Simulation summary

BaCd$_2$P$_2$ in P$\bar{3}$m1, #164
functional: AFQMC on cohesion (against r²SCAN+rVV10)
auxiliary-field quantum Monte Carlo correction to the cohesive energy: -0.20 eV/atom

ZrTiN in Pmmn, #59
functional: r2SCAN
formation enthalpy: -1.35 eV/atom

FePd$_5$ (131) surface in Cmmm, #65
functional: r2SCAN
workfunction: 4.97 eV

Sc$_2$Co$_{21}$B$_6$ in Fm$\bar{3}$m, #225
functional: r2SCAN
maximum local moment m$_{max}$: 2.13 μ_B
magnetization: 1.16 T
magnitude of the spin polarisation P at the Fermi energy: 57 %
energy of the lowest non-ferromagnetic order relative to the ferromagnetic state: 25 meV per magnetic atom

CaMgSiO$_4$ olivine
functional: the RPA on formation and cohesion (on r²SCAN's orbitals)
RPA atomization energy per atom: 5.73 eV/atom
RPA energy of formation ΔE$_f$: -3.27 eV/atom
lab value: formation enthalpy = -2253.1 kJ/mol (monticellite, 298 K)

chalcopyrite ZnSiAs$_2$
functional: a photovoltaic cell's simulation (drift-diffusion, with HSE06's gap and AMSET on r²SCAN's bands)
PCE under the lamp: 14.03 %
FF under lamp light: 76 %
short-circuit current density J$_{sc}$ normalized to lamp irradiance: 256 mA/W
open-circuit voltage under lamp illumination: 0.72 V

TiCoPt (010) surface in Cmcm, #63
functional: r2SCAN
surface energy σ: 2.13 J m⁻²

NbMoC in Fdd2, #43
functional: r2SCAN
shear elastic modulus: 142 GPa
E: 364 GPa

Cd$_3$Te$_2$S in Imm2, #44, light: lamp, lifetime: 1, gap: HSE06, bands: semilocal
functional: HSE06, with r²SCAN's spin-orbit correction
calculated absorber band gap in the cell: 1.27 eV

Mg2Si in Fm-3m
functional: r²SCAN0
calculated VBM–CBM gap: 1.29 eV
lab value: band gap = 0.77 eV (antifluorite, 0 K)

Sc$_2$NF in R$\bar{3}$m, #166
functional: r2SCAN
mean atomic volume: 12.3 Å³ per atom

Zn$_3$MnS$_4$ in P3m1, #156
functional: HSEsol
maximum local moment m$_{max}$: 4.21 μ_B
magnetization: 0.00 T
energy of the lowest non-ferromagnetic order relative to the ferromagnetic state: -104 meV per magnetic atom

Li$_4$P$_2$O$_7$ (010) surface in P$\bar{1}$, #2
functional: r2SCAN
surface energy σ: 0.35 J m⁻²

CoZn$_3$ (112) surface in I4/mmm, #139
functional: r2SCAN
workfunction: 4.59 eV

V5SiC2 in I4/mcm
functional: r2SCAN
mean atomic volume: 10.6 Å³ per atom

half-Heusler MgNiSb in F$\bar{4}$3m, #216
functional: r2SCAN
mean atomic volume: 18.3 Å³ per atom